| crystal | symmetry | theory | calculated band gap including spin-orbit coupling [eV] |
|---|---|---|---|
| Ag5InTe6 | C2/m | HSE | 0.00 |
| ordered Ta1.5Nb1.5W | Pmmm | r²SCAN | 0.00 |